First-principles data

Formula & Symmetry & Theory & Mean atomic volume [Å³/atom] \\
\hline
Pb₆Hg₂TeSSe₆ & #107 & r2SCAN & 28.5 \\